formula & system & method & remark & result \\
\hline
wurtzite ZnO with Mg on 50% of the cation sites & stress-free, one quasi-random Zn24Mg24O48 cell, single domain & r²SCAN & not checked against measurements & elastic constant C$_{11}$ 205 GPa; elastic constant C$_{12}$ 115 GPa; elastic constant C$_{13}$ 102 GPa; elastic constant C$_{33}$ 183 GPa; elastic constant C$_{44}$ 47 GPa \\
ZrO$_2$ (polar orthorhombic, No. 29) doped with Ga on 12.5% of cation sites and F on 6.25% of anion sites & at zero stress, single quasirandom Zr$_{28}$Ga$_4$O$_{60}$F$_4$ supercell without domain walls, tensor axes: 1 long axis, 3 along P (P = 0 in fluorite) & HSE06 & not checked against measurements & elastic constant C$_{11}$ 233 GPa; elastic constant C$_{22}$ 348 GPa; elastic constant C$_{33}$ 360 GPa; elastic constant C$_{23}$ 118 GPa; elastic constant C$_{13}$ 57 GPa; elastic constant C$_{12}$ 81 GPa \\